Computed values

[HSE06] bromellite (beryllium oxide), silicon substitutional on beryllium, chemical potentials referenced to the elemental phases (remark: not converged with the cell's size; not checked against measurements): formation energy in the -4 charge state with the Fermi level at the valence band maximum = 39.84 eV
[harmonic transition-state theory on RPBE//rev-vdW-DF2] the reaction SiHF2* → SiF2* + H* on Ni/Si-terminated NiSi(010) (axes b < a < c): log10 of the forward rate constant in s⁻¹ at 200 °C = 10.6, log10 of the forward rate constant in s⁻¹ at 300 °C = 11.1, log10 of the forward rate constant in s⁻¹ at 400 °C = 11.4, common logarithm of the rate constant of the back reaction in s⁻¹ per site, at 300 °C and unit coverages = 7.4